Calculated properties

Ta$_{3}$TiC$_{4}$(11$\bar{2}$0) surface (space group #166), d$_{slab}$ = 7.8 Å by HISS → E$_{vac}$ − E$_{F}$ 4.0 eV
benitoite-type BaSi$_{4}$O$_{9}$, rhenium incorporated on the silicon sublattice (4-fold site), 1 out of 8 by r²SCAN+D3(BJ)-ATM → calculated energy of the lowest unoccupied state relative to the highest occupied state 1.348 eV
Mg$_{2}$Pb$_{3}$S$_{3}$Se$_{2}$ (space group #12), arsenic incorporated on the sulfur sublattice (next to 3 Mg and 3 Pb), 1 out of 9 by GAM (remark: doubtful: the cells may differ in a second way, such as a distortion that only some of them made, so their differences needn't come from the stated change) → calculated largest gap near E$_{F}$ 1.039 eV
cubic perovskite strontium nickelate, magnesium incorporated on the nickel sublattice, 1 out of 8 by PBEsol (remark: doubtful) → substitutional energy -3.1 eV